First-principles data

A 2D form of HfSSe (P3m1, #156) (layer count 4) was studied in PBE0@PBE, where its theoretical energy band gap equals 2.05 eV. YSc5N6 (C2/m, #12) was studied in DFT-LDA, where its cell volume per atom equals 11.4 Å3/atom. Within r²SCAN, an aluminum dopant on a silicon site in orthorhombic tridymite (silica) (C2221, #20) (1-in-12 replacement) (remark: doubtful: it includes the strain energy of another functional's geometry) is found to have a substitutional energy of 2.75 eV. Within GGA-PBEsol, GaAl6 (R-3m, #166) is found to have a cell length a of 2.863 Å and a c of 48.31 Å. Within revPBE+D3(BJ), the (010) surface of Al5P2As3 (Cm) (5.9 Å film) (remark: doubtful: it includes the strain energy of another functional's geometry) is found to have a surface energy per unit area of 1.20 J/m^2. A neutral Al vacancy in CuAlTi2O6 (R3) (40-atom cell, from the pure elements) was studied in SevenNet-0 (machine-learned potential), where its formation energy equals 5.22 eV. An aluminum dopant on a silicon site in MoGeSi (I4mm, #107) (1-in-9 replacement) was studied in GGA-PBEsol (remark: doubtful), where its electronic DOS in a window of about ±0.4 eV centered on the Fermi energy equals 0.203 states/eV per atom. RbFeCl3 (10-10) (P63/mmc, #194) (t_film = 12.2 Å) was studied in r2SCAN+rVV10, where its valence band maximum below the vacuum level equals 3.78 eV.